First-principles data

According to r2SCAN with hybrid band edges, an amorphous In$_{0.8}$Si$_{0.2}$O$_{1.6}$/GaN gate stack (remark: a learned potential made the glass) has a valence band discontinuity (hole barrier) of 1.30 eV.
At the r2SCAN with HSE06 band edges level, ScSi on InGaP2(001) (remark: this method failed a lab check: a barrier's change between two contacts on one III–V crystal; this method failed a lab check: a barrier's change between two nitrides or other such compounds on Si or Ge) shows a Schottky barrier height for electrons of 0.61 eV and a Schottky barrier height for holes of 1.12 eV.
According to dielectric-dependent PBE0, an amorphous Sn$_{0.4}$Zr$_{0.6}$O$_2$/3C-SiC gate stack (remark: a learned potential made the glass; this method failed its lab check) has a theoretical E$_g$ of the dielectric of 4.632 eV.
According to r2SCAN with hybrid band edges, an amorphous Zr$_{0.9}$La$_{0.1}$O$_{1.95}$/GaN gate stack (remark: a learned potential made the glass) has a valence band discontinuity (hole barrier) of 1.132 eV.
According to r2SCAN+rVV10, the Nb(110)/CaO(110) interface has an interfacial distance of 2.38 Å.
According to r2SCAN+rVV10 with HSE06 band edges, a cubic LaNi$_2$(100)/tetragonal ZrO$_2$(001) Schottky contact (remark: this method failed a lab check: a barrier's change between two metals on one substrate) has a Schottky barrier height for electrons of 0.97 eV and a Schottky barrier height for holes of 4.72 eV.
According to a dielectric-dependent hybrid with spin–orbit coupling, β-Al$_{0.25}$In$_{0.25}$Ga$_{1.5}$O$_3$/β-Ga$_{1.5}$In$_{0.5}$O$_3$ on a (010) β-Al$_{0.25}$In$_{0.25}$Ga$_{1.5}$O$_3$ substrate has a barrier height for electrons going from β-Al0.25In0.25Ga1.5O3 to β-Ga1.5In0.5O3 of -0.462 eV, a theoretical bandgap of β-Al$_{0.25}$In$_{0.25}$Ga$_{1.5}$O$_3$ of 4.944 eV and a theoretical bandgap of β-Ga1.5In0.5O3 of 4.457 eV.
At the r2SCAN with HSE06 band edges level, crystalline TiWN$_2$ on an amorphous Al$_2$O$_3$ substrate, with 4.5 interfacial O atoms per nm² (remark: a learned potential made the glass; doubtful) shows a Schottky barrier height for holes of 3.082 eV.